With r2SCAN+rVV10, we obtain for Zr3Se2 in I4/mmm (remark: without LO-TO splitting) a highest phonon wavenumber at q = 0 (without LO–TO splitting) of 245 cm-1.
Calculations on As₃ScSe₆ in R3m with DD-r2SCANH yield a computed Eg of 0.98 eV.
With PET-MAD-S 1.6 (machine-learned potential), we obtain for AlHfZr₂ in I4/mmm (remark: without LO-TO splitting) a highest phonon wavenumber at q = 0 (without LO–TO splitting) of 242 cm-1.
With PET-OMat-S+D3(BJ) (machine-learned potential), we obtain for AsCa₂Mg₂P₃Sr₂ in Cm a transverse wave speed cT in a polycrystalline solid of 3.222 km/s and a Debye characteristic temperature from elastic data of 366.5 K.
With rVV10, we obtain for CoFe₃S₄ in I-42m a volume per atom of 16.3 Å^3/atom.
With GGA-PBEsol, we obtain for Ca2PtO4 in Cmmm a low-frequency dielectric constant of 10.1.
Calculations on Cd₃Se₂Te₄Zn₃ in P3m1 with DD-RSH-CAM yield a computed min. direct gap of 1.162 eV.
With GGA-PBEsol, we obtain for Sr2HfSe4 in Pbam a transverse wave speed cT in a polycrystalline solid of 2.098 km/s and a Debye characteristic temperature from elastic data of 230.9 K.
Calculations on C₆CrNb₂TaV₂ in C2 with GGA-PBEsol (remark: not the ground state) yield a computed Eg of 0.00 eV.
With GGA-PBEsol, we obtain for Al₂CO in P-4m2 (+1% biaxial strain in the (001) plane) a volume per atom of 11.1 Å^3/atom.
With LDA, we obtain for Li2HfBr6 in P-31m (remark: doubtful) a me* of 1.64 m0.
With r²SCAN, we obtain for Ni₂Si₂Ta in I4/mmm (remark: without LO-TO splitting) a highest phonon wavenumber at q = 0 (without LO–TO splitting) of 564 cm-1.
Calculations on anatase-type O₂Zr (at 12 GPa) with HSE06+BSE yield a binding energy of the lowest Q = 0 exciton of 0.537 eV and a refractive index at 589 nm including excitonic effects of 2.145. In the lab, O2Zr (phase not stated) at ambient pressure shows a refractive index of 2.2 (average index).
With HSE, we obtain for Cd₃Mg₂Se₆Zn in P-4m2 a computed Eg of 2.22 eV.
With r²SCAN, we obtain for CdO₁₆W₄Zn₃ in P2 (+2% biaxial strain in the (100) plane, other dimensions held) a mean nearest-neighbour (NN) spacing of 1.883 Å and a shortest O–X distance (X in the first shell) of 1.783 Å.
Calculations on AlIrNiTi in F-43m (at 8 GPa) with GGA-PBEsol yield a volume per atom of 12.9 Å^3/atom.
Calculations on Ge₄LaTi₂ in I4/mmm with SCAN yield a DOS near EF (about ±0.2 eV) of 0.414 states/eV per atom.
With WC, we obtain for NiTi₂ in I4/mmm (-1.2% biaxial strain in the (001) plane) a computed Eg of 0.00 eV.
Calculations on AlGa₆Sb₇ in R3m with PET-MAD-S 1.6 (machine-learned potential) yield a volume per atom of 29.0 Å^3/atom.
With r²SCAN, we obtain for FeCu4S4 in I-42m (at 4.5 GPa) an a-axis lattice constant of 5.251 Å, a unit-cell edge length c of 10.36 Å, a mass per unit volume of 5.093 g/cm^3, a mean nearest-neighbour (NN) spacing of 2.251 Å, a shortest Cu–X distance (X in the first shell) of 2.242 Å and a distance from copper to the furthest atom in its first coordination sphere of 2.271 Å.
With PET-MAD-S 1.6 (machine-learned potential), we obtain for AlAsBi₂Ga₂ in P3m1 a bulk modulus K of 48 GPa.
With MACE-MPA-0 (machine-learned potential), we obtain for GaSiZr₄ in I422 a lowest zone-centre optic mode frequency (negative when imaginary) of 89.71 cm-1.
With r2SCAN+D3(BJ)-ATM, we obtain for Br₅ClRb₂Te in I4 (remark: doubtful: it includes the strain energy of another functional's geometry) a formation energy per atom of -1.40 eV per atom.
With r2SCAN+SOC, we obtain for In₄K in I4/mmm a DOS near EF (about ±0.2 eV) of 0.259 states/eV per atom.